Within r²SCAN+rVV10, AlBa$_2$GaPd$_2$ (space group Ibam, No. 72) is found to have an imaginary part of the interband dielectric function at 3 eV of 5.1 and an imaginary part of the interband dielectric function at 5 eV of 3.9.